Calculated properties

S substituting for Si at the coincidence interface of B20 CoSi(001) with bcc Ta(110), one solute atom per 1.15 nm², matched at 6:15 surface cells, rotated by 1°, Ta strained by 2.7% and -3.2% by r2SCAN (remark: not checked against measurements; an idealized interface, with no sites tried inside the Ta; r2SCAN probably overstates its magnetism; the host has moments that may be an artifact; the interface was relaxed in a higher electronic state; the conductor would break within itself first) => FS segregation energy from bulk CoSi substitution to the Ta fracture surface (negative = bound) -3.83 eV